Simulation summary

Within DFT-PBE, Ru$_{3}$AlSi$_{2}$ [P$\bar{3}$m1, no. 164] (remark: doubtful) is found to have a near-Fermi-level density of states (DOS, window half-width ≈ 0.4 eV) of 0.277 states/eV per atom.

Within DFT (LDA), a neutral Zn-on-Zr antisite in C15 ZrZn2 [Fd-3m] (24-atom cell) is found to have a near-Fermi-level density of states (DOS, window half-width ≈ 0.4 eV) of 0.776 states/eV per atom.

Within DFT (r2SCAN), a lanthanum substitutional on potassium in KHg$_{2}$ [Imma, no. 74] (1 in 8) is found to have a near-Fermi-level density of states (DOS, window half-width ≈ 0.4 eV) of 0.559 states/eV per atom.

A bismuth substitutional on silicon (site 4 of 4) in Sn$_{2}$Si$_{4}$C$_{5}$Ge [P3m1, no. 156] (6.25% Bi) was studied in LAK, where its near-Fermi-level density of states (DOS, window half-width ≈ 0.4 eV) equals 0.073 states/eV per atom.